First-principles data

Q: What does HSE06 (relaxed in HSE06) give for nitrogen incorporated in place of oxygen in an amorphous Ga-Zn-O network (Ga-to-Zn ratio of 1 to 1) (O site, d(Ga–O) = 1.88, 1.88, 1.97 Å in the defect-free cell) (remark: a learned potential made the glass; not checked against measurements, and a related check on crystals missed; the RPA puts such levels lower in energy; one site in one model)?
A: The (1+/1-) thermodynamic transition level below the conduction band edge is 1.58 eV.

Q: What does HSE06 (relaxed in HSE06) give for V_O in a-In-Ga-Zn-O (In:Ga:Zn = 5:1:6) (model 5 (162 atoms/cell)) (remark: a learned potential made the glass; not checked against measurements; the RPA puts such levels lower in energy)?
A: The depth of the thermodynamic transition level ε(+2/0) below the CBM, using the most stable site for each charge is -0.31 eV.